* GePt2Si [Pmn21, no. 31], (100)-oriented surface, 3.6 Å thick film: PBE density of states N(E) averaged over approximately E_F ± 0.2 eV 0.489 states/eV per atom
* NiCu5 [Cmmm], (010) surface, 15.9 Å film: PBEsol density of states N(E) averaged over approximately E_F ± 0.2 eV 0.394 states/eV per atom
* C54 Si2Ti [Fddd, no. 70], (001)-oriented surface, 10.6 Å thick film: LDA density of states N(E) averaged over approximately E_F ± 0.2 eV 0.566 states/eV per atom
* D022-Ga3Ti, (100)-oriented surface, 5.7 Å thick film: PBEsol density of states N(E) averaged over approximately E_F ± 0.2 eV 0.863 states/eV per atom
* NiRu [R-3m, no. 166]: PBE density of states N(E) averaged over approximately E_F ± 0.2 eV 1.375 states/eV per atom, Fermi velocity averaged over the Fermi surface 3.576 10⁵ m/s
* Co6Pd [C2/m], (100) surface, 8.4 Å film: PBE density of states N(E) averaged over approximately E_F ± 0.2 eV 1.069 states/eV per atom, DOS spin polarization near E_F -72.29 %, highest spin moment of any atom 1.956 μ_B
* S3SeSnTa [Pm, no. 6], isolated sheet, 1L nanosheet: LDA density of states N(E) averaged over approximately E_F ± 0.2 eV 0.373 states/eV per atom
* Ir, slab model of the (111) surface, thickness ~11 Å, Pd replacing the outermost Ir atoms: r²SCAN density of states N(E) averaged over approximately E_F ± 0.2 eV 0.928 states/eV per atom
* Ga-I: r²SCAN density of states N(E) averaged over approximately E_F ± 0.2 eV 0.190 states/eV per atom
* Co [Fd-3m, no. 227], (111)-oriented surface, 5.6 Å thick film: PBE density of states N(E) averaged over approximately E_F ± 0.2 eV 1.367 states/eV per atom, DOS spin polarization near E_F -72.73 %, highest spin moment of any atom 1.856 μ_B
* MoW5 [Cmmm, no. 65], (010)-oriented surface, 9.0 Å thick film: PBE (remark: doubtful) density of states N(E) averaged over approximately E_F ± 0.2 eV 0.834 states/eV per atom
* SrAl4 [I4/mmm], (100) surface, 13.2 Å film: PBEsol density of states N(E) averaged over approximately E_F ± 0.2 eV 0.301 states/eV per atom
* AlMnY, slab model of the (100) surface, ~10 Å thick, indexed on the ordered crystal's axes, outermost Al replaced by Ga: PBE density of states N(E) averaged over approximately E_F ± 0.2 eV 1.002 states/eV per atom, DOS spin polarization near E_F -18.43 %, highest spin moment of any atom 2.873 μ_B
* CuIr2 [I4/mcm, no. 140], (101)-oriented surface, 8.8 Å thick film: PBE density of states N(E) averaged over approximately E_F ± 0.2 eV 1.088 states/eV per atom
* Ge2NiPd [Pmn21, no. 31], (100)-oriented surface, 3.5 Å thick film: r²SCAN density of states N(E) averaged over approximately E_F ± 0.2 eV 0.613 states/eV per atom
* CrB-type BNi, (001)-oriented surface, 4.5 Å thick film: PBEsol density of states N(E) averaged over approximately E_F ± 0.2 eV 0.346 states/eV per atom
* Bi2In2Ni3 [C2/m, no. 12], (001)-oriented surface, 5.1 Å thick film: r²SCAN density of states N(E) averaged over approximately E_F ± 0.2 eV 0.523 states/eV per atom
* Al3Co [R-3m, no. 166], (11-20)-oriented surface, 4.2 Å thick film: r²SCAN density of states N(E) averaged over approximately E_F ± 0.2 eV 0.403 states/eV per atom, DOS spin polarization near E_F -23.50 %, highest spin moment of any atom 1.608 μ_B
* GeNi2Si [Pmc21, no. 26], (010)-oriented surface, 5.7 Å thick film: PBE density of states N(E) averaged over approximately E_F ± 0.2 eV 0.657 states/eV per atom
* AlPdZn [F-43m, no. 216], (110)-oriented surface, 4.1 Å thick film: PBEsol (remark: doubtful) density of states N(E) averaged over approximately E_F ± 0.2 eV 0.381 states/eV per atom
* Ru, slab model of the (001) surface, ~10 Å thick: PBEsol density of states N(E) averaged over approximately E_F ± 0.2 eV 1.536 states/eV per atom
* GaLi2PTe [P4/mmm, no. 123]: LDA density of states N(E) averaged over approximately E_F ± 0.2 eV 0.258 states/eV per atom
* Rh, (111) film, about 11 Å thick: PBEsol density of states N(E) averaged over approximately E_F ± 0.2 eV 1.538 states/eV per atom
* Ag2Cu3Ni [C2/m, no. 12], (100)-oriented surface, 11.9 Å thick film: PBEsol density of states N(E) averaged over approximately E_F ± 0.2 eV 0.524 states/eV per atom
* Co2FeSi [Fm-3m, no. 225], (110)-oriented surface, 6.0 Å thick film: PBE (remark: doubtful) density of states N(E) averaged over approximately E_F ± 0.2 eV 0.769 states/eV per atom
* CoAg [R-3m], (11-20) surface, 5.4 Å film: PBE density of states N(E) averaged over approximately E_F ± 0.2 eV 1.200 states/eV per atom, DOS spin polarization near E_F -71.39 %, highest spin moment of any atom 1.887 μ_B
* AsCs2PZr [Immm, no. 71], (100)-oriented surface, 7.8 Å thick film: PBE density of states N(E) averaged over approximately E_F ± 0.2 eV 1.038 states/eV per atom
* GePd2Si [Pmc21, no. 26]: PBEsol density of states N(E) averaged over approximately E_F ± 0.2 eV 0.238 states/eV per atom
* Cu3Pt [Pm-3m, no. 221]: WC density of states N(E) averaged over approximately E_F ± 0.2 eV 0.417 states/eV per atom
* TiMoC [I-4m2], (100) surface, 8.5 Å film: PBEsol density of states N(E) averaged over approximately E_F ± 0.2 eV 0.788 states/eV per atom
* AsPTa, slab model of the (100) surface, ~12 Å thick, indexed on the ordered crystal's axes, outermost As replaced by Bi: PBEsol (remark: doubtful: the average over energy may be far from the value at the Fermi level itself, and can even change the other way) density of states N(E) averaged over approximately E_F ± 0.2 eV 0.323 states/eV per atom
* CNNb2 [R-3m, no. 166], (11-20)-oriented surface, 4.7 Å thick film: PBEsol density of states N(E) averaged over approximately E_F ± 0.2 eV 0.583 states/eV per atom